Sb3AlPAs3 (R3m, rhombohedral) by TM (remark: doubtful: it relaxed to a cell whose proportions differ from the given one's by over 8%) => average volume per atom 31.1 A^3/atom
LaYAgZn (F-43m, cubic) by PET-MAD-S 1.6 (machine-learned potential) => average volume per atom 25.2 A^3/atom